Calculated properties

crystal & space group & method & remark & mixing energy relative to Be$_{2}$SeTe and Cd$_{2}$SeTe in the I-42d structure [meV/atom] \\
\hline
Be1 Cd3 Se2 Te2 & #5 & WC & doubtful: it includes the strain energy of another functional's geometry & 12.39 \\